[PBEsol] Mg2FeH6 (Fm-3m), at 20 GPa: Voigt–Reuss–Hill shear modulus = 93.82 GPa, Young's modulus (Voigt–Reuss–Hill average) = 234.6 GPa, c11 = 269.4 GPa, c12 = 100.2 GPa, c44 = 100.5 GPa
[PET-OMat-S (machine-learned potential)] MnSnF₆ (Fm3̄m, #225) (remark: not the ground state): Voigt–Reuss–Hill shear modulus = 27.56 GPa, Young's modulus (Voigt–Reuss–Hill average) = 72.88 GPa, c11 = 160.1 GPa, c12 = 22.42 GPa, c44 = 13.29 GPa, isotropic Poisson ratio (VRH) = 0.322
[PBEsol] ScAgF4 (P4/mmm): Voigt–Reuss–Hill shear modulus = 33.93 GPa, Young's modulus (Voigt–Reuss–Hill average) = 91.46 GPa, c11 = 161.2 GPa, c12 = 97.05 GPa, c13 = 55.29 GPa
[PBEsol] In₅Ga₂P₃Sb₄ (R3m, #160): Voigt–Reuss–Hill shear modulus = 22.81 GPa, Young's modulus (Voigt–Reuss–Hill average) = 59.48 GPa, c11 = 79.21 GPa, c12 = 35.74 GPa, c13 = 31.22 GPa, c33 = 102.2 GPa